First-principles data

vacancy-compensated Be-doped Pca2₁ ZrO2, Be on 3.12% of cation sites and vacancies on 1.56% of O sites, (001) layer biaxially strained by +2%, one Zr31BeO63 quasirandom cell, no configurational averaging
functional: r2SCAN+rVV10
remark: not checked against measurements
a: 5.375 angstrom
cell length b: 5.179 angstrom
lattice parameter c: 5.019 angstrom